First-principles data

one adsorbed Au atom on an Cu(111) substrate was studied in r2SCAN+rVV10, where its distance to the nearest Cu atom (at its lowest site) equals 2.50 Å, its height above the clean surface's outermost atom (at its lowest site) equals 2.00 Å, its Bader charge (at its lowest site) equals -0.32 e, its magnitude of its Hirshfeld spin moment (at its lowest site) equals 0.00 μB and its energy in the hcp hollow less that in the fcc hollow equals 0.017 eV.